First-principles data

Formula, Symmetry, Case, Theory, Result
ZnSnO3, C2/m, "(100) surface, 19.0 Å film", PBE+D3, valence band maximum below the vacuum level 6.0 eV
cadmium aluminum sulfide, I41/amd, "Zn at the Cd position (ZnCd), 1/4 substitution", PET-OMat-S (machine-learned potential), substitutional energy -0.4 eV
Zn2SnGeO6, R3, "neutral Zn-on-Ge antisite, 40-atom cell", GGA-PBEsol, average outward displacement of the defect's nearest neighbors 0.113 Å; displacement d_max of the most displaced host atom 0.179 Å
wurtzite gallium monophosphide, P63mc, "Zn at the Ga position (ZnGa), dopant: Zn, 25%", GGA-PBEsol, unit cell dimension a 3.791 Å; c 6.379 Å; average distance from the impurity site to the 4 nearest atoms 2.349 Å; change in average atomic volume -1.056 %